Calculated properties

We ran r2SCAN meta-GGA on a Si vacancy near the interface of nitrided SiO2 on 4H-SiC(11-20) (interface 1, depth 2.2 Å on the 4H-SiC side) (remark: one site in one model; shallow levels aren't counted; a nearby site is lower; a lower state of another sort isn't counted; the defect moves or rebonds away from this site; includes a wider rearrangement of the stack; a broken-symmetry spin state) and found that its thermodynamically stable charge state with E_F at the 4H-SiC valence band maximum is 2 e and its stable defect charge in the n-type limit (E_F = E_CBM) of 4H-SiC is -3 e.
We ran HISS on a C dangling bond (backed by three Si) near the interface of Al2O3 on 4H-SiC(0001) (1.1 Å into the 4H-SiC from interface 2, the C face, (000-1), of 4H-SiC against Al2O3) (remark: one site in one model; shallow levels aren't counted) and found that its thermodynamically stable charge state with E_F at the 4H-SiC valence band maximum is 0.00 e and its stable defect charge in the n-type limit (E_F = E_CBM) of 4H-SiC is -1 e.